Simulation summary

At the transition-state theory on optB88-vdW//r2SCAN+rVV10 (no better than guessing on published processes) level, the initial uptake of bis(cyclopentadienyl)ruthenium with no inhibitor on bare TiC(100) versus amorphous SiO2 with 4.1 OH per nm² (precursor at 10 Pa) (remark: r2SCAN+rVV10 missed its lab check on sticking probabilities; first steps on ideal surfaces, not a film's selectivity; one patch of a glass that a learned potential made; the limits are for a further step that takes 1 s or no time; the slab has a lower form; this approach missed its lab check on selectivity) shows a lower bound on log₁₀(r_TiC(100)/r_SiO₂) at 350 °C of 2.7 and an upper bound on log10(r_TiC(100)/r_SiO₂) at 350 °C of 3.9.
At the transition-state theory on rev-vdW-DF2//r2SCAN+rVV10 level, the reaction [C8H18O3P]* + Ru(tmm)(CO)3 → [C8H18O3P]Ru(tmm)(CO)2* + CO (Ru(tmm)(CO)3 = tricarbonyl(trimethylenemethane)ruthenium) at a full inhibitor layer of octylphosphonic acid (bound by OctPO3H2 → PC8H18O3* + ½ H2; 5.4 per nm²), less one molecule per cell, on bare copper(111) (1.48 nm² periodic slab, gas held at 10 Pa) (remark: not checked against measurements; from a constrained structure, not a true saddle; its electronic state is in doubt; the reference layer relaxed to a lower form; with estimated vibrations) shows an Arrhenius Ea of the reaction from the adsorbed state at 250 °C of 4.24 eV, a common logarithm of the forward reaction rate coefficient (per second, from the adsorbed state) at 250 °C of -28.3 and a lg of the reactive collision probability at the surface at 250 °C of -43.7.
At the optB88-vdW//r2SCAN+rVV10 level, H2 adsorbed on a full inhibitor layer of (dimethylamino)trimethylsilane (bound by SiMe3(NMe2) → SiC5H14N* + ½ H2; 2.0 per nm²) on bare W(110) (1.48 nm² cell) (remark: r2SCAN+rVV10 missed its lab check on layers' densities and losses) shows an energy of molecular adsorption, with negative values meaning bound of -0.07 eV.
According to optB88-vdW//r2SCAN+rVV10, the reaction O-H* + Hf(OtBu)4 → O-Hf(OtBu)3* + tBuOH (Hf(OtBu)4 = tetrakis(tert-butoxo)hafnium) at a full inhibitor layer of (dimethylamino)trimethylsilane (bound by SiMe3(NMe2) + H* → SiC3H9* + C2H7N; 2.5 per nm²) on amorphous HfO₂ surface with an OH density of 6.7 nm⁻² (supercell area of 1.19 nm²) (remark: not checked against measurements; a surface atom is drawn up, over an unknown barrier; an unconfirmed saddle; crowded by its periodic images; one patch of a glass that a learned potential made; the top may be a constrained point on the way into the layer) has a barrier height measured from the adsorbed state of 1.42 eV.
According to transition-state theory on HSE06-D3(BJ)//r2SCAN+rVV10, tricarbonyl(2,3-dimethylbutadiene)ruthenium adsorbed on (0001) facet of wurtzite-type ZnO bearing 5.6 bridging hydroxyl (OH) groups per square nanometer (1.08 nm² periodic slab, gas held at 10 Pa) (remark: not checked against measurements; a lower, reacted state exists; the polar slab has an unscreened field) has a log10(equilibrium coverage) of the molecularly adsorbed species at 250 °C, as a fraction of sites and with reactions neglected of -6.4.
At the transition-state theory on r2SCAN+rVV10 level, the reaction OMe* + HfCl4 → Cl* + HfCl3(OMe) on α-cristobalite SiO2(101) with 4.9 OCH3 per nm² (1.63 nm² cell, gas at 10 Pa) (remark: this method missed its lab check on sticking probabilities) shows an Arrhenius Ea of the reaction from the adsorbed state at 250 °C of 1.38 eV, a log10(ν / s⁻¹) of the reaction out of the adsorbed state at 250 °C of 11.3, a common logarithm of the forward reaction rate coefficient (per second, from the adsorbed state) at 250 °C of -2.0, a log10 of the back-reaction rate constant in s⁻¹ at 250 °C of 8.9 and a lg of the reactive collision probability at the surface at 250 °C of -9.8.
At the transition-state theory on optB88-vdW//r2SCAN+rVV10 level, the reaction Hf(NMe2)4 → Hf(NMe2)3* + NMe2* (Hf(NMe2)4 = tetrakis(dimethylamido)hafnium) at a full inhibitor layer of aniline (bound by aniline → C6H6N* + H*; 3.6 per nm²), less one molecule per cell, on clean (111) face of CoSi₂ exposing a Si-Co-Si triple layer (1.10 nm² periodic slab, gas held at 10 Pa) (remark: not checked against measurements; from a constrained structure, not a true saddle; the product can fall back, so it assumes a further step that takes 1 s; with estimated vibrations) shows a log10(r_net / s⁻¹) per site at 150 °C, competing reactions neglected of -36.9, a log10(r_net / s⁻¹) per site at 250 °C, competing reactions neglected of -33.9 and a log10(r_net / s⁻¹) per site at 350 °C, competing reactions neglected of -31.8.
At the HSE06-D3(BJ)//r2SCAN+rVV10 level, the reaction Ru(chd)(CO)2* + H2 → RuH(CO)2(chd·H)* on hydroxylated monoclinic ZrO2(-111), with 4.5 bridging OH per nm², carrying the product of Ru(chd)(CO)3 → Ru(chd)(CO)2* + CO (supercell area of 1.33 nm²) (remark: not checked against measurements; other bonds change too; the reference surface relaxed to a lower form; the saddle may be that of another motion) shows a transition-state energy relative to the separated reactants of 0.73 eV.
At the transition-state theory on r2SCAN+rVV10 level, the reaction CoCp(CO)2 → Co(C5H5)(CO)* + CO (CoCp(CO)2 = dicarbonyl(cyclopentadienyl)cobalt) on H/O/TiN(111) with a full O layer on the next-layer N sites and an H:O ratio of 1:3, H sitting on O (0.93 nm² periodic slab, gas held at 10 Pa) (remark: this method missed its lab check on sticking probabilities; a lower path may exist; a structure isn't fully relaxed; with estimated vibrations) shows a log10(r_net / s⁻¹) per site at 150 °C, competing reactions neglected of -12.8, a log10(r_net / s⁻¹) per site at 250 °C, competing reactions neglected of -10.5, a log10(r_net / s⁻¹) per site at 350 °C, competing reactions neglected of -8.9 and a log10(r_net / s⁻¹) per site at 450 °C, competing reactions neglected of -7.7.
According to transition-state theory on optB88-vdW//r2SCAN+rVV10, the reaction Ru(tmm)(CO)3 → Ru(tmm)(CO)2* + CO* (Ru(tmm)(CO)3 = tricarbonyl(trimethylenemethane)ruthenium) on Mo(110), with half a layer of O in threefold hollows (2×1) (1.12 nm² cell, gas at 10 Pa) (remark: r2SCAN+rVV10 missed its lab check on sticking probabilities; a lower, reacted state exists; the product can fall back, so it assumes a further step that takes 1 s) has a log10(r_net / s⁻¹) per site at 150 °C, competing reactions neglected of -5.2, a log10(r_net / s⁻¹) per site at 250 °C, competing reactions neglected of -7.2, a log10(r_net / s⁻¹) per site at 350 °C, competing reactions neglected of -8.4 and a log10(r_net / s⁻¹) per site at 450 °C, competing reactions neglected of -9.4.
At the transition-state theory on rev-vdW-DF2//r2SCAN+rVV10 level, the reaction Ru(tmm)(CO)3 → C7H5O3Ru* + H* (by C-H scission; Ru(tmm)(CO)3 = tricarbonyl(trimethylenemethane)ruthenium) at a full inhibitor layer of octylphosphonic acid (bound by OctPO3H2 → PC8H18O3* + ½ H2; 5.7 per nm²), less one molecule per cell, on bare ruthenium(0001) (1.57 nm² periodic slab, gas held at 10 Pa) (remark: not checked against measurements; from a constrained structure, not a true saddle; the final products' energy is unknown; the reference layer relaxed to a lower form; with estimated vibrations) shows a log10(r_net / s⁻¹) per site at 150 °C, competing reactions neglected of -38.9, a log10(r_net / s⁻¹) per site at 250 °C, competing reactions neglected of -31.7 and a log10(r_net / s⁻¹) per site at 350 °C, competing reactions neglected of -26.8.
At the HSE06-D3(BJ)//r2SCAN+rVV10 level, the reaction MoO2Cl2 → MoO2Cl* + Cl* (opening one of the surface's Si-Ge bonds) on Si0.5Ge0.5(100), with OH on each dimer's Si and H on its Ge, on alternate sides of the row (1.22 nm² cell) (remark: r2SCAN+rVV10 missed its lab check on barriers; one random arrangement of the alloy; other bonds change too) shows a transition-state energy relative to the separated reactants of -0.18 eV and a highest barrier measured from an on-path minimum of 0.72 eV.